Calculated properties

- amorphous silicon scandium oxynitride (Sc/(Si+Sc) = 0.26, N/(N+O) = 0.09): DFT-r2SCAN (remark: a learned potential made the glass) formation energy per atom -2.891 eV/atom
- amorphous Ta0.4Hf0.28Al0.16Zr0.16O2.12: DFT-r2SCAN (remark: a learned potential made the glass) static dielectric constant ε0 17.3
- amorphous Al0.74Na0.26O1.24: r2SCAN with HSE06's shift (remark: a learned potential made the glass) calculated band gap energy by the Tauc method 5.17 eV, RI at 633 nm 1.596
- amorphous Ta40Ba31Ti17Ge12 oxide: r2SCAN+rVV10 (remark: a learned potential made the glass) density ρ 6.151 g cm⁻³, Young's modulus 64.4 GPa, cation coordination number (mean) 6.21, average nearest-neighbor bond length 2.292 Å, formation energy per atom -3.07 eV/atom
- amorphous Si0.35Sr0.24Ti0.22Al0.19O1.67: r2SCAN with HSE06's shift (remark: a learned potential made the glass) calculated band gap energy by the Tauc method 4.60 eV, RI at 633 nm 1.734
- amorphous silicon aluminum yttrium oxynitride (Al/(Si+Al+Y) = 0.17, Y/(Si+Al+Y) = 0.17, N/(N+O) = 0.32): DFT-r2SCAN (remark: a learned potential made the glass) static dielectric constant ε0 8.10
- amorphous Hf62Sr38 oxynitride with 40% N: r2SCAN+rVV10 (remark: a learned potential made the glass) density ρ 7.589 g cm⁻³, Young's modulus 106 GPa, cation coordination number (mean) 5.77, average nearest-neighbor bond length 2.317 Å, formation energy per atom -2.72 eV/atom
- amorphous silicon calcium oxynitride (Ca/(Si+Ca) = 0.19, N/(N+O) = 0.35): r2SCAN with HSE06's shift (remark: a learned potential made the glass) calculated band gap energy by the Tauc method 5.32 eV, RI at 633 nm 1.703
- amorphous hafnium silicon aluminum oxynitride (Si/(Hf+Si+Al) = 0.34, Al/(Hf+Si+Al) = 0.26, N/(N+O) = 0.5): r2SCAN with HSE06's shift (remark: a learned potential made the glass) calculated band gap energy by the Tauc method 4.00 eV, RI at 633 nm 2.119
- amorphous Al0.51Si0.29Ca0.2O1.54: DFT-r2SCAN (remark: a learned potential made the glass) static dielectric constant ε0 7.75
- amorphous Ta0.34Zr0.3Y0.2Sc0.16O1.99: r2SCAN+rVV10 (remark: a learned potential made the glass) density ρ 6.220 g cm⁻³, Young's modulus 109 GPa, cation coordination number (mean) 6.24, average nearest-neighbor bond length 2.118 Å, formation energy per atom -3.49 eV/atom
- amorphous Si80N12B8 at 2.483 g/cm³: r2SCAN+rVV10 (remark: a learned potential made the glass) Young's modulus 129 GPa, average nearest-neighbor bond length 2.191 Å, formation energy per atom 0.0707 eV/atom, scalar pressure 1.1 GPa
- amorphous Ge41Se32Te27: r2SCAN+rVV10 (remark: a learned potential made the glass) density ρ 4.993 g cm⁻³, Young's modulus 25.2 GPa, mean coordination number ⟨r⟩ 2.78, average nearest-neighbor bond length 2.533 Å, formation energy per atom -0.0704 eV/atom
- amorphous Hf77Al23 oxynitride with 5% N: r2SCAN with HSE06's shift (remark: a learned potential made the glass) calculated band gap energy by the Tauc method 4.93 eV, RI at 633 nm 2.064
- amorphous silicon yttrium oxynitride (Y/(Si+Y) = 0.13, N/(N+O) = 0.54): r2SCAN+rVV10 (remark: a learned potential made the glass) density ρ 3.191 g cm⁻³, Young's modulus 165 GPa, cation coordination number (mean) 4.31, average nearest-neighbor bond length 1.825 Å, formation energy per atom -1.99 eV/atom
- amorphous Zn63In26Sn11 oxide: r2SCAN+rVV10 (remark: a learned potential made the glass) density ρ 6.203 g cm⁻³, Young's modulus 104 GPa, cation coordination number (mean) 4.80, average nearest-neighbor bond length 2.053 Å, formation energy per atom -1.64 eV/atom
- amorphous Co78Zr15B7: DFT-r2SCAN (remark: a learned potential made the glass) density ρ 8.260 g cm⁻³, mean coordination number ⟨r⟩ 12.2, average nearest-neighbor bond length 2.578 Å, formation energy per atom -0.0293 eV/atom
- amorphous Si81Y19 oxide: r2SCAN with HSE06's shift (remark: a learned potential made the glass) calculated band gap energy by the Tauc method 6.82 eV, RI at 633 nm 1.575
- amorphous silicon-nitrogen-hydrogen (32 at.% Si, 40 at.% N and 28 at.% H, density 2.031 g/cm³): r2SCAN with HSE06's shift (remark: a learned potential made the glass; this method failed a lab check: refractive index) RI at 633 nm 1.815
- amorphous As32Se39Te29: r2SCAN with HSE06's shift (remark: a learned potential made the glass; this method failed a lab check: Tauc gap, between like materials) calculated band gap energy by the Tauc method 1.01 eV
- amorphous La0.56Zr0.33Sc0.11O1.66: DFT-r2SCAN (remark: a learned potential made the glass) static dielectric constant ε0 23.2
- amorphous silicon aluminum oxynitride (Al/(Si+Al) = 0.34, N/(N+O) = 0.33): DFT-r2SCAN (remark: a learned potential made the glass) static dielectric constant ε0 6.90
- amorphous Se0.28Si0.27Te0.23Ge0.22: r2SCAN with HSE06's shift (remark: a learned potential made the glass; this method failed a lab check: Tauc gap, between like materials) calculated band gap energy by the Tauc method 1.10 eV
- amorphous InSnOx (In:Sn = 95:5): r2SCAN+rVV10 (remark: a learned potential made the glass) density ρ 6.890 g cm⁻³, Young's modulus 115 GPa, cation coordination number (mean) 5.67, average nearest-neighbor bond length 2.157 Å, formation energy per atom -1.77 eV/atom
- amorphous hafnium scandium aluminum oxynitride (Sc/(Hf+Sc+Al) = 0.28, Al/(Hf+Sc+Al) = 0.08, N/(N+O) = 0.22): DFT-r2SCAN (remark: a learned potential made the glass) static dielectric constant ε0 20.3
- amorphous Sn52In20W18Zn10 oxide: DFT-r2SCAN (remark: a learned potential made the glass) static dielectric constant ε0 13.7
- amorphous Ti0.61Al0.39O1.8: DFT-r2SCAN (remark: a learned potential made the glass) static dielectric constant ε0 21.8
- amorphous Sn79Al8Ga8Zn5 oxide: r2SCAN+rVV10 (remark: a learned potential made the glass) density ρ 6.224 g cm⁻³, Young's modulus 126 GPa, cation coordination number (mean) 5.63, average nearest-neighbor bond length 2.039 Å, formation energy per atom -1.85 eV/atom
- amorphous Ta0.68Si0.24La0.08O2.3: DFT-r2SCAN (remark: a learned potential made the glass) static dielectric constant ε0 15.7
- amorphous Ga8Ge7Se85: r2SCAN with HSE06's shift (remark: a learned potential made the glass) RI at 1550 nm 2.639
- amorphous Ta0.57Hf0.36Si0.07O2.29: DFT-r2SCAN (remark: a learned potential made the glass) static dielectric constant ε0 16.0
- amorphous Si0.53Na0.25La0.12Ca0.1O1.47: r2SCAN+rVV10 (remark: a learned potential made the glass) density ρ 3.155 g cm⁻³, Young's modulus 64.4 GPa, cation coordination number (mean) 4.99, average nearest-neighbor bond length 2.094 Å, formation energy per atom -3.02 eV/atom